Simulation summary

SrZn$_{2}$N$_{2}$ [No. 164], (01$\bar{1}$1)-oriented surface by r2SCAN meta-GGA -> ionization energy 3.0 eV
Ag2HgSnS4 [I-42m], (001) surface by r2SCAN+rVV10 -> ionization energy 5.5 eV
Li$_{2}$TaNbO$_{4}$ [No. 51], (100)-oriented surface by r2SCAN meta-GGA -> ionization energy 1.5 eV
Na$_{6}$Cd$_{9}$TiSn$_{2}$O$_{18}$ [No. 5], (102)-oriented surface by r2SCAN meta-GGA -> ionization energy 4.9 eV
Ca$_{2}$Si [No. 194], (11$\bar{2}$1)-oriented surface by r2SCAN+rVV10 -> ionization energy 3.4 eV
Na$_{6}$LiSc$_{14}$As$_{7}$S$_{14}$ [No. 148], (11$\bar{2}$6)-oriented surface by r2SCAN meta-GGA -> ionization energy 4.4 eV
Pb2WO5 [C2/m], (11-1) surface by r2SCAN+U -> ionization energy 5.7 eV
ZnGaGeN$_{3}$ [No. 20], (011)-oriented surface by r2SCAN meta-GGA -> ionization energy 5.9 eV
Ge$_{2}$As$_{2}$S$_{7}$ [No. 2], (001)-oriented surface by r2SCAN meta-GGA -> ionization energy 6.8 eV
CdIn$_{3}$SnP$_{5}$ [No. 20], (011)-oriented surface by r2SCAN+rVV10 -> ionization energy 5.4 eV
BaBi3O4SeCl [P4/nmm], (001) surface by r2SCAN meta-GGA -> ionization energy 4.8 eV
Pb$_{2}$AlTaO$_{6}$ [No. 225], (100)-oriented surface by r2SCAN meta-GGA -> ionization energy 5.5 eV
RbSbTeO$_{6}$ [No. 74], (011)-oriented surface by r2SCAN meta-GGA -> ionization energy 5.1 eV
Li$_{2}$Ca$_{4}$SbAsO$_{2}$ [No. 123], (100)-oriented surface by r2SCAN+rVV10 -> ionization energy 2.2 eV
GaP$_{2}$ [No. 36], (010)-oriented surface by r2SCAN meta-GGA -> ionization energy 5.7 eV
ZnBeS$_{2}$ [No. 115], (112)-oriented surface by r2SCAN+rVV10 -> ionization energy 6.5 eV